r²SCAN gives Rh3Sn4 [C2/m] a net moment of 0.00 μB per atom.
r²SCAN+D4 predicts that La2Ge2Se [R-3m, rhombohedral] has a net moment of 0.00 μB per atom.
r²SCAN+rVV10 gives RbTlTiO3 [Pnma, orthorhombic] a net moment of 0.00 μB per atom.
HSE06 predicts that Ba3MoO6 [P21/c, monoclinic] has a net moment of 0.00 μB per atom.